DFT results

PrLuO3 (Cmcm); HISS (remark: 4f levels left out); calculated band gap by HISS 4.30 eV; calculated excess of the least direct gap over the band gap by HISS 0.33 eV
Sr2CdWO6 (P21/c); DFT-HSE06; calculated least direct gap 4.75 eV
Ruddlesden–Popper EuKO4Ti (P4/nmm, tetragonal); DFT-r2SCAN; formation energy -3.01 eV per atom
orthorhombic calcium hexafluorozirconate (Cmme, orthorhombic); DFT-r2SCAN; volume 12.8 Å³ per atom
CaAlSi (P63/mmc); DFT-r2SCAN; bulk modulus 60 GPa
tetragonal AgBi2Cl3O2 (I4/mmm, tetragonal); r2SCAN+rVV10; bulk modulus 58 GPa
tetragonal EuNSi2W2 (P4/mmm, tetragonal); DFT-r2SCAN; bulk modulus 181 GPa
tetragonal BBaF3O (P41212, tetragonal); DFT-r2SCAN; formation energy -3.56 eV per atom